Simulation summary

At the hybrid DFT (HSE06) level, In_P near the interface of pseudomorphic In<sub>0.5</sub>Ga<sub>0.5</sub>As on InP(001) (distance from interface 1 into InP = 8.1 Å, 4 bonds to In) (remark: one site in one model; this method missed its lab check) shows an a<sub>iso</sub> (115In, atom with the most spin, q = -1) of -95.0 MHz.

According to hybrid DFT (HSE06), the arsenic vacancy (V_As) close to the interface of indium-terminated InAs(001) with Al<sub>2</sub>O<sub>3</sub> (d = 5.1 Å from interface 1 on the InAs side, upper InAs (001) face with cation termination contacting Al<sub>2</sub>O<sub>3</sub>, 4×In coordination) (remark: one site in one model; this method missed its lab check) has an a<sub>iso</sub> (115In, atom with the most spin, q = -2) of 2801.9 MHz.